Computed values

With r²SCAN, we obtain for Y2HfS5 (space group C2/m) a heat of formation of -2.14 eV per atom.
With r²SCAN, we obtain for Y2Si3O3N4 melilite a heat of formation of -2.34 eV per atom.
With GGA-PBEsol, we obtain for monoclinic scandium telluride Sc2Te3 (space group P2_1/m, No. 11) a heat of formation of -1.21 eV per atom.
Calculations on monoclinic zirconium niobium sulfide ZrNbS3 (space group P2_1/m, No. 11) with r²SCAN yield a heat of formation of -1.55 eV per atom.